First-principles data

crystal; space group; system; method; surface energy σ [J/m2]
Mg₄Pd₅Cu (110); P4/mmm; 8.9 Å thick; MACE-MPA-0 (machine-learned potential); 1.1